Computed values

RPBE//rev-vdW-DF2 run on CH2CH2OH adsorbate on Rh(111) predosed with 1.3 hfac per square nanometre, 1.57 nm² cell, hfac: hexafluoroacetylacetonate (remark: the same calculation in rev-vdW-DF2 missed its lab check on clean surfaces; the clean surface's cell may differ in width) finished: weakening of adsorption relative to the clean surface (positive if weaker) = -0.22 eV